Computed values

r2SCAN-L gives Ag substituting for Cu in Fr2CuF6 in Fm-3m (1 in 4) a total magnetic moment per cell of 4 Bohr magnetons and a largest local magnetic moment (spin contribution) of 0.551 Bohr magnetons.
r2SCAN+SOC predicts that the point defect Sb_{Pt} in orthorhombic NbPt₂ in Immm (site fraction 1/18) has a N(E) within ~0.4 eV of EF of 0.505 states/eV per atom.
GGA-PBEsol predicts that the neutral point defect V_{Co} (12-fold site) in hexagonal Co₆ZrSi₄ in P-6m2 (33 atoms/cell) has a N(E) within ~0.4 eV of EF of 0.669 states/eV per atom.
GGA-PBEsol gives trigonal YScSb₂(10-10) in P-3m1 (thickness t = 14.5 Å) a work function of 4.61 eV.
HISS gives a (100) slab of TiCoPtGa (t ≈ 10 Å, outermost Ga atoms replaced with In) a theoretical electronic band gap of 0.00 eV.
GGA-PBEsol predicts that a neutral C vacancy (site 4 of 4) in GeSi3C3Sn in C2 (32-atom cell, from the pure elements) has an E_f of 2.17 eV.
GGA-PBEsol gives the point defect Si_{Ge} (8-fold site) in trigonal Pd₂₅Ge₉ in P-3 (site fraction 1/9) a N(E) within ~0.4 eV of EF of 0.434 states/eV per atom.
r2SCAN-L predicts that hexagonal Ti₂Ge(11-20) in P6₃/mmc (thickness t = 13.4 Å) (remark: doubtful: it includes the strain energy of another functional's geometry) has a specific surface energy of 1.62 J m-2.
PET-OMAD-S+D3(BJ) (machine-learned potential) predicts that a two-dimensional structure of orthorhombic AgPbI₃ in Cmc2₁ (layer count 1) has a cleavage energy of 0.38 J m-2.
SOGGA11 predicts that orthorhombic GaSc₂N₃ in Imm2 has a hole effective mass (harmonic mean over directions) of 2.840 mₑ.
SevenNet-l3i5 (machine-learned potential) predicts that hexagonal Ca₅Ir₃O₁₂ in P-62m has a mean atomic volume of 12.6 Å3/atom.
HSE gives the (110) surface of FeRh2In in Fm-3m (6.5 Å film) a net spin moment of 1.18 μB per atom.
r²SCAN gives the neutral point defect V_{Zn} (site 1 of 2) in tetragonal TaPd₅Zn₄ in P4/mmm (40 atoms/cell) (remark: doubtful: the cell, or its vacuum, may be too small for this result) an average nearest-neighbor outward relaxation at the defect site of -0.033 Å.
r2SCAN+rVV10 predicts that the point defect In_{Ge} (3-fold site) in triclinic Ge₂SbSe₃ in P-1 (site fraction 1/12) has a N(E) within ~0.4 eV of EF of 0.226 states/eV per atom.
GGA-PBEsol predicts that the (001) surface of Nb3CN2 in Immm (14.1 Å film) has a work function of 3.50 eV.
MS-B86bl predicts that the (10-10) surface of Rb3K2AgSb2 in R-3m (8.7 Å film) has a work function of 2.18 eV.
GGA-PBEsol gives hexagonal ZrAuIn(10-10) in P-62m (thickness t = 12.4 Å) a theoretical electronic band gap of 0.00 eV.
r2SCAN+D3(BJ)-ATM gives a sheet of CdPSe2S in C2/m (1 layer) a theoretical electronic band gap of 2.07 eV.
MACE-MPA-0 (machine-learned potential) gives rhombohedral CoPt₂Ni₂(11-20) in R3m (thickness t = 7.9 Å) a specific surface energy of 2.14 J m-2.
GGA-PBEsol predicts that a two-dimensional structure of HRhS₂ has an EA of 4.78 eV.
HSE predicts that the (100) surface of Cu3InSe4 in I-42m (14.0 Å film) has a theoretical electronic band gap of 0.00 eV.
HSE gives the (100) surface of Ba2MgS2I2 in I4/mmm (9.9 Å film) a valence band maximum below the vacuum level of 5.64 eV.
HSE gives monoclinic Cs₂SiH₂F₄(010) in C2/m (thickness t = 5.9 Å) (remark: doubtful: it includes the strain energy of another functional's geometry) a specific surface energy of 0.31 J m-2.
HSE predicts that the point defect Hf_{Sc} (9-fold site) in orthorhombic Sc₅Si₂Sb in Fmmm (site fraction 1/20) has a N(E) within ~0.4 eV of EF of 0.820 states/eV per atom.
HSEsol gives a (110) slab of MgSc₃In₂ (t ≈ 8 Å, outermost In atoms replaced with Tl) a work function of 4.07 eV.
HSE predicts that the neutral point defect Cᵢ in rhombohedral Y₈GeAs₃Te₃ in R-3m (vs. pure elements, 30 atoms/cell) (remark: doubtful: it includes the strain energy of another functional's geometry) has an E_f of -0.23 eV.
r²SCAN predicts that the point defect Hf_{Zr} (6-fold site) in tetragonal Zr₃Ge₂ in P4/mbm (Hf doping level: 16.7%) has a lattice constant a of 7.203 Å, a unit-cell parameter c of 3.734 Å, a ⟨d⟩ from the doped site to its 6 NNs of 2.826 Å and a relative variation of the volume per atom of -0.648 %.
r²SCAN gives orthorhombic zinc tin nitride(100) in Pna2₁ (thickness t = 8.8 Å) a theoretical electronic band gap of 0.34 eV.
r²SCAN gives cubic Mg₆In₂N(111) in Fm-3m (thickness t = 5.1 Å) (remark: doubtful) a N(E) within ~0.2 eV of EF of 0.481 states/eV per atom.
vdW-DF2 gives the point defect Mn_{V} in tetragonal ZnV₂O₄ (site fraction 1/8) a ΔE_sub of 1.68 eV.
HSE predicts that tetragonal Rh₂MoO₆(001) in P4₂/mnm (thickness t = 18.0 Å) (remark: doubtful) has an EA of 3.68 eV.
GGA-PBEsol gives rhombohedral YSc₂Pd₄Zn in R-3m a N(E) within ~0.4 eV of EF of 0.622 states/eV per atom.